DFT-r2SCAN predicts that the (111) surface of antiperovskite Sc3AlC (Pm-3m) (ending in Sc3Al over C) has a work function of 3.8 eV.

DFT-r2SCAN gives a random substitutional alloy of Sn0.375Mg2.625N2 (Ia-3, No. 206) a mean nearest neighbour distances (Mg–N) of 2.17 Å and a mean nearest neighbour distances (Sn–N) of 2.37 Å.

DFT-r2SCAN gives a (100)-oriented surface of Ti2Se (Pnnm, No. 58) (terminated by Se over TiSe) an outer atoms move out from slab middle (Se) of 0.03 Å.

r2SCAN+rVV10 gives hexagonal Sb2Te (P-3m1, No. 164) an energy of formation of -0.1 eV/atom.

DFT-HSE06 predicts that a (11-1)-oriented surface of CuGaSeS (Cc, No. 9) (terminated by Se over Ga, Se and Ga, from the bulk band edges) has an ionization energy of 5.7 eV.

r2SCAN+U gives a (011)-oriented surface of SrCo(CO3)2 (P-1, No. 2) (terminated by O over O and C) an outer atoms move out from slab middle (O) of -0.26 Å.

r2SCAN+rVV10 predicts that a (110)-oriented surface of C14H8AgN5 (C2/c, No. 15) (terminated by Ag over N, H and N, from the bulk band edges) has an electron affinity of 3.7 eV.

r2SCAN+rVV10 gives C12H10O2PbS2 (P2_1/c, No. 14) a calculated layer band gap of 1.35 eV, a calculated layer least direct gap of 1.60 eV and a calculated layer band gap with spin-orbit coupling of 1.10 eV.